DFT results

Na2TaNbO6 [R3] was studied in revPBE (remark: doubtful), where its harmonic mean of the directional hole effective masses equals 2.708 m_e.
GaBP2 [P3m1] was studied in GGA-PBE, where its harmonic mean of the directional hole effective masses equals 0.325 m_e.
Within GGA-PBEsol, In2GaAl3Sb2As4 [Cm] is found to have a harmonic mean of the directional hole effective masses of 0.092 m_e and a formation energy referenced to the Cm phases of In2GaAl3Sb6 and In2GaAl3As6 of 10.31 meV per atom.
Within WC, SnGe2SiO8 [P-1] is found to have a harmonic mean of the directional hole effective masses of 1.461 m_e and a formation energy referenced to the C2/m phases of Ge3SiO8 and Sn3SiO8 of 28.40 meV per atom.
Within DFT-LDA, HfZrCl8 [P2] (remark: doubtful) is found to have a harmonic mean of the directional hole effective masses of 1.991 m_e.
Within GGA-PBE, AlIn7P6As2 [C2] is found to have a harmonic mean of the directional hole effective masses of 0.100 m_e, a VRH shear modulus G of 31.15 GPa, a modulus of elasticity (Hill average) of 79.48 GPa, a frequency of the highest optical mode at Γ in the computed cell of 385.4 cm^-1 and a formation energy referenced to the I212121 phases of In4P3As and Al4P3As of 3.303 meV per atom.
Within DFT-LDA, a nanosheet of orthorhombic GeS [Pnma] (2 layers) is found to have a harmonic mean of the directional hole effective masses of 1.477 m_e.
SnGe2Si21 [Cmm2] was studied in GLLB-SC, where its harmonic mean of the directional hole effective masses equals 0.268 m_e.
LiAgTaNbO6 [R3] was studied in GGA-PBEsol (remark: doubtful), where its harmonic mean of the directional hole effective masses equals 1.895 m_e.
A nanosheet of Al5InGa2Se8 was studied in AM05 (remark: doubtful), where its harmonic mean of the directional hole effective masses equals 3.697 m_e.
NaBiZr2O6 [C2/m] was studied in GGA-PBE, where its harmonic mean of the directional hole effective masses equals 1.718 m_e.
A nanosheet of PbSnS2 [P21/m] (2 layers) was studied in DFT-LDA, where its harmonic mean of the directional hole effective masses equals 0.383 m_e.
BaSrF2I2 [Imma] was studied in GGA-PBEsol (remark: doubtful), where its harmonic mean of the directional hole effective masses equals 0.995 m_e.
MgHgS2 [P-4m2] was studied in DFT-LDA, where its harmonic mean of the directional hole effective masses equals 0.312 m_e.
Within GGA-PBEsol, InGa2Al3P3As3 [Cm] is found to have a harmonic mean of the directional hole effective masses of 0.215 m_e, a VRH shear modulus G of 41.57 GPa, a modulus of elasticity (Hill average) of 105.2 GPa, a frequency of the highest optical mode at Γ in the computed cell of 417.1 cm^-1, a formation energy referenced to the R3m phases of GaAlPAs and InAlPAs of -3.059 meV per atom and a Poisson's ratio (Hill) of 0.266.
Within RPBE, YSc2AlN4 [I-4m2] is found to have a harmonic mean of the directional hole effective masses of 0.334 m_e.
In3Al2GaP2As4 [C2] was studied in GGA-PBE, where its harmonic mean of the directional hole effective masses equals 0.105 m_e and its formation energy referenced to the P2 phases of In3Ga3P2As4 and In3Al3P2As4 equals 2.639 meV per atom.
MgCd3O4 [Cmc21] was studied in r2SCAN meta-GGA, where its harmonic mean of the directional hole effective masses equals 0.614 m_e.
Within r2SCAN meta-GGA, YInO3 [Pm] (remark: doubtful) is found to have a harmonic mean of the directional hole effective masses of 1.616 m_e.
BN [Fmm2] was studied in DFT-LDA, where its harmonic mean of the directional hole effective masses equals 0.894 m_e.
Al4Sb3As [P-43m] was studied in rSCAN, where its harmonic mean of the directional hole effective masses equals 0.203 m_e, its frequency of the highest optical mode at Γ in the computed cell equals 357.4 cm^-1 and its formation energy referenced to the F-43m phases of AlAs and AlSb equals 27.55 meV per atom.
YSc3AlGaN6 [C2] was studied in r2SCAN meta-GGA, where its harmonic mean of the directional hole effective masses equals 0.502 m_e and its formation energy referenced to the C2 phases of YSc4GaN6 and YAl4GaN6 equals 30.08 meV per atom.
Within DFT-LDA, CsRb5Au2Ge8 [Pmm2] (remark: doubtful) is found to have a harmonic mean of the directional hole effective masses of 0.508 m_e.
CsKTe3 [Cmc21] was studied in GGA-PBE, where its harmonic mean of the directional hole effective masses equals 0.977 m_e, its VRH shear modulus G equals 6.04 GPa, its modulus of elasticity (Hill average) equals 15.35 GPa, its Poisson's ratio (Hill) equals 0.270 and its longitudinal wave velocity of the polycrystalline aggregate equals 2.129 km/s.
In2ScGaZn2O8 [Pm] was studied in GGA-PBEsol (remark: doubtful), where its harmonic mean of the directional hole effective masses equals 2.004 m_e.
Within r2SCAN meta-GGA, La2YH6F3 [R-3m] (remark: doubtful) is found to have a harmonic mean of the directional hole effective masses of 0.312 m_e.
Within GGA-PBE, ScInGa2O6 [P-3m1] is found to have a harmonic mean of the directional hole effective masses of 2.276 m_e.
SnGeS2 [Pmc21] was studied in DFT-LDA, where its harmonic mean of the directional hole effective masses equals 0.318 m_e.
PdAs2 [C2/c] was studied in DFT-LDA, where its harmonic mean of the directional hole effective masses equals 0.193 m_e, its VRH shear modulus G equals 46.37 GPa, its modulus of elasticity (Hill average) equals 120.0 GPa, its Poisson's ratio (Hill) equals 0.294, its longitudinal wave velocity of the polycrystalline aggregate equals 4.588 km/s and its transverse wave speed c_T in a polycrystalline solid equals 2.478 km/s.
Within PBE+D3(BJ), Mg3SbAs [C2/m] is found to have a harmonic mean of the directional hole effective masses of 0.160 m_e.
Within r2SCAN meta-GGA, Y2TaNbO8 [C2] is found to have a harmonic mean of the directional hole effective masses of 1.818 m_e and a formation energy referenced to the C2/c phases of YTaO4 and YNbO4 of 0.305 meV per atom.
Within GGA-PBEsol, Al4As3P [P63mc] is found to have a harmonic mean of the directional hole effective masses of 0.318 m_e and a formation energy referenced to the P63mc phases of AlAs and AlP of 2.870 meV per atom.